{"formula": "HfZrMoIr", "sg": "F-43m", "xc": "PET-OMat-S (machine-learned potential)", "volume per atom [Å3/atom]": 17.8}
{"formula": "TiNiGe", "sg": "P-6m2", "xc": "AM05", "enthalpy of formation [eV/atom]": -0.67}